We ran HSE06 ΔSCF on r²SCAN geometries on Zr on Al's site next to Zr on Al's site in wurtzite AlN (P63mc) (charge -2, atom: Zr with 5 N at 2.14 to 2.73 Å and 1 Zr at 2.74 Å, part of the defect) (remark: such values missed their lab check, which had only other elements; less sure, as charge may have moved towards the hole) and found that its core-level Zr 3d binding-energy shift (relative to Zr on Al's site at charge +1) is -4.84 eV.
When the (V(O) + Hᵢ) complex in zircon (ZrSiO₄) (charge -3, atom: Zr with 1 H at 1.89 Å, 6 O at 2.22 to 2.75 Å, 1 Si at 2.58 Å and 1 Zr at 3.07 Å, 1.5 Å from the defect) is calculated with PBEsol ΔSCF on r²SCAN geometries (remark: such values missed their lab check, which had only other elements), the core-level Zr 3d binding-energy shift (relative to the perfect crystal) is -4.06 eV.
When a Zr atom (bonded to 2 F at 2.04 to 2.15 Å and 5 O at 2.04 to 2.16 Å; bonded to the added F; 1.6 Å into the orthorhombic Hf0.5Zr0.5O2 from the interface) at an O vacancy with added 2 F (charge 0; 0.7 Å into the orthorhombic Hf0.5Zr0.5O2 from the interface) in a stack of Hf₀.₅Zr₀.₅O₂ (orthorhombic, (100) orientation) on SiO₂ (amorphous) is calculated with PBEsol ΔSCF on HSE06 geometries (remark: atoms' shifts narrowly missed their lab check; one small model of the interface; the alloy is an ordered stand-in), the core-level Zr 3d binding-energy shift (relative to the same atom without the defect) is 0.53 eV, the initial-state part of the Zr 3d shift (relative to the same atom without the defect) is 0.44 eV and the final-state (screening) part of the Zr 3d shift (relative to the same atom without the defect) is 0.09 eV.